Simulation summary

| crystal | system | method | remark | molecular adsorption energy (negative if bound) [eV] |
|---|---|---|---|---|
| OH-terminated amorphous SiO2 (4.1 OH nm⁻²) | HfCl4 adsorbed on a full inhibitor layer of butylphosphonic acid (bound by BuPO3H2 + OH* → PC4H10O3* + H2O; 3.4 per nm²), 1.45 nm² cell | rev-vdW-DF2//r²SCAN+rVV10 | not checked against measurements; includes a rearrangement of the surface; one patch of a glass that a learned potential made; the slab has a lower form | -1.62 |